Simulation summary

Crystal & System & Theory & Mo 3d5/2 BE (vs. E$_{F}$, one-point calibration to experiment) [eV] & Binding energy offset of the molybdenum 3d5/2 photoemission peak from the substrate's own peak [eV] & Mo 3d5/2 BE shift from the substrate line (initial-state part only) [eV] & Relaxation contribution to the Mo 3d5/2 chemical shift with respect to the substrate peak [eV] \\
\hline
0.5 ML O(3-fold hollow)/Mo(110)-(2×1) & surface Mo atom (bonded to O and 9 Mo, and to N of the adsorbate; 1.1 Å below the adsorbate-free surface's top heavy atom) beside adsorbed atomic N, surface concentration Γ = 0.89 nm⁻² & r2SCAN ΔSCF on r2SCAN+rVV10 geometries & 228.03 & 0.14 & 0.20 & -0.06 \\